Computed values

GFN1-xTB (tight binding) run on SiSn [Pm-3m, No. 221], at 2 GPa finished: enthalpy difference with respect to the I-4m2 structure = 46.96 meV/atom